Calculated properties

crystal & symmetry & functional & result \\
\hline
HfZrSiGeO8 & I-4m2, no. 119 & DFT-PBE & density 5.981 g/cm³; mean distance to the nearest neighbour 1.774 Å; lattice constant a 6.702 Å; lattice constant c 6.161 Å; mean distance from Si to its 4 nearest neighbours 1.649 Å; mean distance from Ge to its 4 nearest neighbours 1.753 Å \\
TiWRu2 & P4/mmm, no. 123 & DFT-r2SCAN & density of states within about 0.2 eV of the Fermi level 0.653 states/eV per atom; mean Fermi velocity 4.806 10⁵ m/s \\